Computed values

wurtzite GaN (space group P63mc), interstitial Cr by r2SCAN with HSE06 band edges (remark: a lower state may be missing; a further charge may be stable) -> highest stable charge 3 e, lowest stable charge 0.00 e
an O vacancy with added NH near the interface of amorphous SiO2 on amorphous InGaZnO4 (model 2), 1.3 Å into the amorphous InGaZnO4 from interface 2 by TASK (remark: one site in one model; the glass itself may hold the carrier; the passivant doesn't stay bonded at the defect; includes a wider rearrangement of the stack; an unsure charge correction; its depth differs with its charge; the same calculation in HSE06 missed its lab check) -> transition level above valence band of amorphous InGaZnO4 (+4/+2) 0.46 eV
silicon, vacancy-assisted diffusion of substitutional Ga on Si sites, path: the lowest for long-range travel, charge -1 by DD-r2SCAN (remark: the same calculation in r2SCAN missed its lab check) -> lowest principal value of the saddle's elastic dipole less the ground state's orientation average (positive if it expands the crystal) -20.7 eV, middle principal value of the saddle's elastic dipole less the ground state's orientation average (positive if it expands the crystal) -3.8 eV, highest principal value of the saddle's elastic dipole less the ground state's orientation average (positive if it expands the crystal) -1.7 eV
hexagonal aluminum nitride (space group P63mc, no. 186), substitutional B on the Al site at the (10-10) IDB*, q = 0 by r2SCAN -> Bader charge of B (on the site nearest the fault plane) 2.19 e, distance from B to its nearest atom (on the site nearest the fault plane) 1.646 Å, Bader charge of B (far from the fault) 2.18 e, distance from B to its nearest atom (far from the fault) 1.658 Å, relaxation volume (far from the fault) -10.0 Å³
WCl6_ads + SiH3_ads → WCl5_ads + SiH3Cl_ads over W(110) by rev-vdW-DF2 (remark: this method missed its lab check; close to its periodic image, so may depend on the cell's size; only an estimate, as no saddle converged; further bonds break past the saddle) -> activation barrier from the separately adsorbed reactants 0.42 eV
melt-quenched amorphous InGaZnO4 (quench rate 3 K/ps), Ga atom (neighbours O at 1.82, 1.86 and 1.86 Å; nearest metal Zn at 2.96 Å; 2.03 Å from the defect) with the most spin in its sphere at an O vacancy holding one H (charge 0; as H on metal; the missing O was bonded to 1 In, 1 Ga and 1 Zn; nearest metals Ga at 2.0 Å, In at 2.0 Å, Zn at 2.1 Å, Zn at 2.8 Å and Ga at 3.0 Å) by LAK on r2SCAN geometries (remark: not checked against measurements; a learned potential made the glass; it may ionize in a larger cell; the isotropic part lacks core polarization; this form is never the stable one in HSE06) -> isotropic ⁶⁹Ga hyperfine coupling 1722 MHz, principal ⁶⁹Ga hyperfine value (smallest in size) 1661 MHz, principal ⁶⁹Ga hyperfine value (middle in size) 1664 MHz, principal ⁶⁹Ga hyperfine value (largest in size) 1841 MHz
B2 LaMg, structure optimized with r2SCAN by HSE06 + Boltzmann transport with a constant mean free path (remark: the same calculation in r2SCAN missed its lab check) -> ordinary weak-field Hall coefficient at 295 K (negative if electron-like) -0.772 ×10⁻¹⁰ m³/C
amorphous Si3N4 functionalized with fluorine at 4.3 atoms/nm² and NH at 4.3 groups/nm², reaction N-H* + SiMe3(NMe2) → N-SiMe3* + HNMe2 (SiMe3(NMe2) = (dimethylamino)trimethylsilane), 1.16 nm² supercell, gas pressure 10 Pa by transition-state theory on optB88-vdW//r2SCAN+rVV10 (remark: r2SCAN+rVV10 missed its lab check on sticking probabilities; its edge-sharing tetrahedra may be unusually reactive; one patch of a glass that a learned potential made; the slab has a lower form) -> log10 of the net rate per site in s⁻¹, ignoring competing reactions (150 °C) -6.5, log10 of the net rate per site in s⁻¹, ignoring competing reactions (250 °C) -5.7, log10 of the net rate per site in s⁻¹, ignoring competing reactions (350 °C) -5.1, log10 of the net rate per site in s⁻¹, ignoring competing reactions (450 °C) -4.7